Computed values

r2SCAN+rVV10 run on HfPt2Se5Te (Cm) (remark: doubtful) finished: conduction-band effective mass = 1.08 m₀
vdW-DF-C09 run on C18H14N2S4 (P2_1/c), +1% biaxial strain in the (100) plane (remark: doubtful) finished: conduction-band effective mass = 3.76 m₀
DFT (PBEsol) run on Cs3TaSe4 (I-42m) finished: conduction-band effective mass = 0.86 m₀
mBJ run on ordered AgInS1.5Te0.25Se0.25 (P1) finished: conduction-band effective mass = 0.20 m₀
mBEEF run on pyrite-type SiN2, +1.2% uniaxial strain along [001] finished: conduction-band effective mass = 0.62 m₀
DFT (PBEsol) run on ZrGeSiN4 (Imma), +1% biaxial strain in the (001) plane, other dimensions held finished: conduction-band effective mass = 0.36 m₀
AK13 run on C6H6AlIO2 (P-1), at 2 GPa (remark: doubtful) finished: conduction-band effective mass = 5.30 m₀
r2SCAN meta-GGA run on zinc metagermanate ilmenite, +0.75% shear strain between [0001] and [1-100] finished: conduction-band effective mass = 0.25 m₀
r2SCAN meta-GGA run on Rb2NaFeBr6 (Fm-3m) (remark: not the ground state; doubtful) finished: conduction-band effective mass = 2.85 m₀
r2SCAN+D3(BJ) run on phosphoryl bromide (POBr3) (Aem2) finished: conduction-band effective mass = 1.46 m₀
DFT (PBEsol) run on ordered YSc0.5In0.5N2 (Pmm2) finished: conduction-band effective mass = 0.26 m₀
MS1 run on Mg2AgGaTe3Se (Cc) finished: conduction-band effective mass = 0.15 m₀